Compound  Symmetry  Case  Theory  Result  expt.
Ag₂P₂O₇  C2/m  -  DFT (r2SCAN)  lattice constant a 7.190 Å; lattice constant b 8.956 Å; lattice constant c 4.539 Å; density 4.663 g/cm³; mean distance to the nearest neighbour 1.636 Å; β of the conventional cell 108.3 °  -
hexagonal palladium monotelluride  -  -  DFT (r2SCAN)  lattice constant a 4.183 Å; lattice constant c 5.734 Å; density 8.944 g/cm³; mean distance to the nearest neighbour 2.809 Å; shortest distance from Te to its first shell of neighbours 2.809 Å; longest distance from Te to its first shell of neighbours 2.809 Å  a = 4.13, c = 5.66 Å (NiAs type), density 9.18 g/cm³ (kotulskite, nickeline type)
NbMnIrAl  F-43m  -  DFT (r2SCAN)  lattice constant a 6.087 Å; density 10.81 g/cm³; mean distance to the nearest neighbour 2.636 Å  -
ordered InP₀.₂Sb₀.₈  I4̄  at 3 gigapascals  DFT (r2SCAN)  lattice constant a 9.960 Å; lattice constant c 6.307 Å; density 5.797 g/cm³; mean distance to the nearest neighbour 2.655 Å  -